DFT results

[r2SCAN meta-GGA] CaRe2O8 (calcium perrhenate) (I-4) (remark: without LO-TO splitting): ω_max(Γ) = 994 cm-1
[r²SCAN, from the optical spectrum] NbPt (P4/mmm): intraband plasma energy ħω_p = 6.66 eV
[r²SCAN+rVV10] KSbS2 (C2/c): pressure coefficient of the mean refractive index = 71.11 10⁻³ per GPa, max. AOFM for longitudinal acoustic waves = 249.7 10⁻¹⁵ s³/kg, largest Brillouin scattering figure of merit n⁷p²/ρv = 3456.5 10⁻⁹ m² s/kg
[r²SCAN+rVV10] BiInSe2I (R3m), gap: HSE06, wavelength: 589, thickness: 500: computed EP at the smallest direct gap = 0.94 eV
[r²SCAN+rVV10] LiLuNiSn (F-43m): enthalpy of formation = -0.61 eV per atom
[GGA-PBEsol] Ni3Sb (I4/mmm): ρph(300 K) along the most conductive axis = 11.29 micro-ohm cm, ratio of the resistivity along the least conductive direction to that along the most conductive = 1.39, ρph(77 K) from Ziman's resistivity formula = 2.28 micro-ohm cm, phonon-limited temperature coefficient of resistivity α (300 K) = 0.36 % per K, Drude relaxation time at 300 K = 12.7 fs, unscreened plasma energy ħω_p calculated with the PBEsol functional = 5.28 eV
[r2SCAN meta-GGA] BaZn (Pm-3m): width of the transparency window above the lowest plasmon = 0.00 eV, spectral bandwidth of optical hyperbolicity = 0.00 eV, chroma C* = 8, CIE L* = 82, a* = -5, colour coordinate b* = -7
[Boltzmann equation in PET-MAD, on a structure that the potential relaxed and DFT didn't] ThSi2As4 (Cccm), temperature: 300, grain: 50: wave-like tunneling fraction of κL at 300 K from the Boltzmann transport equation with a machine learning potential = 2 %, four-phonon scattering fraction for heat-carrying phonons at 300 K (BTE, MLIP) = 3 %, phonon mean free path at 50% cumulative lattice thermal conductivity at 300 K (BTE, machine-learning potential) = 74.4 nm, average lattice thermal conductivity at 300 K for a grain size of 50 nm (BTE, machine-learning potential) = 2.39 W m-1 K-1
[r2SCAN meta-GGA] TlZnF3 (Pm-3m): magnetic moment = 0.00 μB/atom
[r²SCAN+rVV10] TlScTe2 (R-3m): frequency of the lowest-lying optical mode = 46 cm-1, ω_max(Γ) with LO–TO splitting = 252 cm-1
[r²SCAN+rVV10] Hg3SbS4Cl (P63mc): crystal density = 6.53 g/cc, cohesion energy = 2.44 eV per atom
[HSE06 hybrid DFT] BiMgI2 (R-3m): computed E_gap = 1.04 eV
[r2SCAN meta-GGA] TcP3 (Pnma): enthalpy of formation = -0.53 eV per atom
[r2SCAN meta-GGA] LuMgF5 (C2/c): enthalpy of formation = -4.11 eV per atom
[r²SCAN, for the best-conducting or the mean polarisation] CaMg4In5 (P4/m): lowest plasmon energy ħω_p (highest-conductivity or averaged polarization) = 11.57 eV
[r2SCAN meta-GGA] anti-CdCl2-type Cs2O (R-3m): electronic part of the relative permittivity at the r²SCAN level = 4.10
[HSE06 hybrid DFT] matlockite-type strontium fluorobromide (P4/nmm): computed E_gap = 6.47 eV
[r²SCAN+rVV10] BaMn2Sb2 (P-3m1): crystal density = 5.47 g/cc, cohesion energy = 3.63 eV per atom
[r²SCAN+rVV10] monoclinic barium bismuthate (C2/m): computed minimum direct band gap = 1.28 eV
[HSE06 hybrid DFT] Rb2BaO2 (P-3m1): mean atomic volume = 27.5 Å³/atom
[HSE06 hybrid DFT] LiBH4 (lithium tetrahydroborate) (I-4): computed minimum direct band gap = 8.37 eV
[r2SCAN meta-GGA] BaNb2O6 (barium metaniobate) (C2/m): optical permittivity ε_opt = 4.10
[a calculation of effective masses (r²SCAN on HSE06's structure, without spin-orbit coupling)] YZn3N3 (P63/m): mh* along the lightest direction = 0.17 mₑ, largest principal effective mass of holes = 1.25 mₑ, energy separation to the next band at the valence band maximum = 1.22 eV, minimum energy separation to the next conduction band for states near the CBM = 0.65 eV, minimum VB1–VB2 splitting over states near the VBM = 0.97 eV, larger of the average electron and hole effective masses in r2SCAN = 0.41 mₑ
[HSE06 hybrid DFT] Na2TiO3 (P-1): static k value = 24.6